Computed values

methylated amorphous SiO2 (a model of SiOCH), with 2.8 Si-CH3 and 1.4 OH per nm², carrying the product of O-H* + RuCp2 → O-Ru(C5H5)* + CpH, H2 adsorbed, supercell area of 1.45 nm² by transition-state theory on ωB97M-V//r2SCAN+rVV10 (remark: not checked against measurements; one patch of a glass that a learned potential made; the slab may have a lower form) => Arrhenius activation energy of molecular desorption (250 °C) 0.36 eV, log10 of the rate constant of molecular desorption in s⁻¹ (150 °C) 11.1, log10 of the rate constant of molecular desorption in s⁻¹ (250 °C) 11.9, log10 of the rate constant of molecular desorption in s⁻¹ (350 °C) 12.4, log10 of the rate constant of molecular desorption in s⁻¹ (450 °C) 12.8